Calculated properties

## In3P2As in P3m1
PBE0 results
calculated VBM–CBM gap: 1.84 eV

## InAlN2 in P3m1, -1% biaxial strain in the (0001) plane
PBEsol results
remark: doubtful
static dielectric constant κ: 10.8

## ordered LiTa0.5Nb0.5O3 in P4/m, no. 83
PBE results
a: 5.419 Å
c-axis length: 3.941 Å
calculated density: 5.506 g/cc
average nearest-neighbor distance: 2.064 Å

## ordered W0.5Mo0.5Co3 in P4/mmm, no. 123
PBEsol results
D(E) averaged from about 0.2 eV below to about 0.2 eV above EF: 0.810 states/eV per atom
electron spin polarization in an energy window around EF: -11.05 %
largest local magnetic moment (spin contribution): 0.278 μB

## Hf5NbN6 in P-3m1
MACE-MPA-0 (machine-learned potential) results
volume: 11.6 A^3/atom

## Ca2TiSnO6 in Fm-3m, no. 225, on the lattice of Sr2TiSnO6
PBEsol results
average nearest-neighbor distance: 2.123 Å
Ca-site bond length averaged over the 12 nearest neighbours: 2.812 Å

## ordered In0.5Al0.5P in P-4m2, no. 115, +0.8% biaxial strain in the (001) plane
PBE results
remark: without LO-TO splitting
highest optical phonon frequency at Γ: 396 1/cm

## Ba2CaWS6 in I4/m, no. 87, +2% biaxial strain in the (100) plane
HSE06@PBE results
remark: doubtful: the step to a band edge, which was taken from another method's bands, may not hold here
calculated direct band gap: 1.236 eV

## PdBrCl in Cc, +2% uniaxial strain along [100], other dimensions held
rev-vdW-DF2 results
calculated direct band gap: 1.028 eV

## TaGeC2 in P6_3mc, no. 186, on the lattice of TaSiC2
LDA results
D(E) averaged from about 0.2 eV below to about 0.2 eV above EF: 0.301 states/eV per atom

## SnSi2Ge3 in P3m1, +1% uniaxial strain along [0001], other dimensions held
SevenNet-l3i5 (machine-learned potential) results
lowest zone-centre optic mode frequency (negative when imaginary): 53.20 1/cm

## VW2 in Fmmm, no. 69, -1.6% biaxial strain in the (001) plane
PBEsol results
D(E) averaged from about 0.2 eV below to about 0.2 eV above EF: 0.533 states/eV per atom
average electron speed at the Fermi level: 6.584 10⁵ m/s
strain energy Es: 11.73 meV atom⁻¹
average in-plane stress (tensile positive): -8.215 GPa